Within r2SCAN+rVV10, charge-compensated Zn-doped tetragonal ZrO₂ (P42/nmc) with Zn on 9.38% of cation sites and vacancies on 4.69% of O sites (stress-free, one quasi-random Zr29Zn3O61 cell) (remark: not checked against measurements; the tetragonal cell is distorted, and is tetragonal only on average) is found to have a theoretical energy band gap (counting any defect levels) of 4.00 eV. rocksalt-structured AlN with substitutional Y at a cation fraction of 4.17% (stress-free, one quasi-random Al46Y2N48 cell) was studied in HSE06 on r2SCAN+rVV10 geometries (remark: this method missed its lab check), where its theoretical energy band gap (counting any defect levels) equals 5.27 eV. Al₀.₇₅Sc₀.₂₅N (wurtzite), La content 4.17% of cation sites (stress-free, one quasi-random Al34Sc12La2N48 cell) was studied in HSE06 on r2SCAN+rVV10 geometries (remark: this method missed its lab check), where its theoretical energy band gap (counting any defect levels) equals 4.25 eV. Within HSE06 on r2SCAN+rVV10 geometries, tetragonal P42/nmc HfO₂ with Ti substituting 6.25% of the cations (clamped to the polar phase's (111) plane at -3% biaxial strain, in its own lowest orientation, one quasi-random Hf30Ti2O64 cell) (remark: not checked against measurements; the tetragonal cell is distorted, and is tetragonal only on average) is found to have a theoretical energy band gap (counting any defect levels) of 5.07 eV.